Calculations on HCHO* → CH2* + O* on Rh(111) already carrying 9.9 × 10¹⁴ CO/cm² (cell cross-section 1.01 nm^2) with rev-vdW-DF2 (remark: not checked against measurements) yield a reaction energy with each species adsorbed separately of 0.37 eV. Calculations on the splitting of surface-bound N2O into surface-bound NO and one nitrogen adatom on iridium (111) precovered with methylcyclopentadienyl at an areal density of 1.9 nm⁻² (cell cross-section 1.61 nm^2) with r2SCAN+rVV10//rev-vdW-DF2 (remark: not checked against measurements) yield a reaction energy with each species adsorbed separately of -1.11 eV. Calculations on the reaction OH* → O* + H* (decomposition of an adsorbed fragment; the group's H moves to a surface N atom that is three or more bonds from its site, and its O atom bonds to a surface Al atom that is two bonds from its site) at two bonded surface atoms (Al-OH and N-H) on AlN(10-10), otherwise clean (slab area 1.23 nm² per cell) with HSE06-D3(BJ)//r2SCAN+rVV10 (remark: not checked against measurements) yield a total-energy change on reaction of 0.22 eV. Calculations on loss of one Cl from adsorbed SiClN(C(CH3)(NCH(CH3)2))(CH(CH3)2) to adsorbed SiN(C(CH3)(NCH(CH3)2))(CH(CH3)2) plus adsorbed Cl on Ni/Si-terminated NiSi(010) in the b < a < c setting with rev-vdW-DF2 (remark: not checked against measurements; the surface itself rearranges) yield a reaction energy with each species adsorbed separately of -0.52 eV. Calculations on Si2H6* + Br* → SiH3SiH2* + HBr* on NbSi2(10-12) (Si termination, precovered with 6.5 Br per nm²) (cell cross-section 1.53 nm^2) with rev-vdW-DF2 (remark: not checked against measurements; the surface itself rearranges; an adsorbed state may be short-lived; the layer rearranges into a higher form than its reference, and a lower one may exist) yield a reaction energy with each species adsorbed separately of 0.21 eV. With optB88-vdW//rev-vdW-DF2, we obtain for the CH3CH(CH3)NH* → CH3CH(CH3)N* + H* step on the (001) face of Al/Cu-terminated η2-CuAl, indexed with b < c < a (remark: not checked against measurements) a reaction energy with each species adsorbed separately of 0.68 eV. With rev-vdW-DF2 on r2SCAN+rVV10 geometries, we obtain for the reaction Ta-N + HBr → Ta-Br + H-N of one molecule with one Ta-N bond in Ta3N5 (amorphous) (at one 1.94 Å bond selected for low product energy, attacked Ta coordinated by 5 N, leaving N by 3 Ta, Ta–N–Ta angles of 100° and 102° to the breaking bond) (remark: the same calculation in r2SCAN+rVV10 missed its lab check on reaction energies; a learned potential made the glass; other bonds change too; the search is unsure in glasses with a metal; the molecule falls apart with no barrier; the attacked bond doesn't fully break) a ΔEr with respect to the isolated gas molecule and the empty glass host (exothermic if < 0) of -0.65 eV. Calculations on the elementary step TiCl* + H* ⟶ Ti* + HCl* on Si/Ti-terminated Ti5Si3(0001) with r2SCAN+rVV10//rev-vdW-DF2 (remark: this method puts whole depositions too far uphill; run without spin, with rev-vdW-DF2's change with spin added; the program warned about an electronic state) yield a reaction energy with each species adsorbed separately of 3.50 eV. With rev-vdW-DF2, we obtain for Mo(CH2CHCHCH2)3(a) → Mo(CH2CHCHCH2)2(CH2CHCCH2)(a) + H(a) on the Mo(110) facet (remark: this method puts whole depositions too far uphill) a reaction energy with each species adsorbed separately of -0.17 eV. With rev-vdW-DF2, we obtain for Cl loss from NiCl2* to give NiCl* and Cl* on the Si-terminated (111) facet of NiSi2 already carrying 7.8 H adatoms per nm² (cell cross-section 1.15 nm^2) (remark: this method puts whole depositions too far uphill; the layer rearranges into a higher form than its reference, and a lower one may exist; it may split as it lands; an adsorbed state may be short-lived) a reaction energy with each species adsorbed separately of -0.36 eV. With optB88-vdW//rev-vdW-DF2, we obtain for cyclo[CH(SiCl2)CHCHCHCH](ads) → cyclo[CH(SiCl)CHCHCHCH](ads) + Cl(ads) on Mo/Si-terminated MoSi2(110) (tetragonal phase) (remark: not checked against measurements) a reaction energy with each species adsorbed separately of -0.01 eV. With RPBE//r2SCAN+rVV10, we obtain for the reaction Ga(C2H5)3(g) + NH2* → NH(Ga(C2H5)2)* + C2H6(g) (exchange with a surface group; the two bonds swap partners) at a surface In atom on otherwise bare InN(10-10) (H on an adjacent N, 1.61 nm² surface cell) (remark: not checked against measurements; other bonds change too; the surface rearranged as it relaxed) a reaction energy from separated reactants to separated products of 0.61 eV, an energy change from separated reactants to products still adsorbed on the surface of 0.78 eV and a desorption energy of the volatile product of -0.17 eV.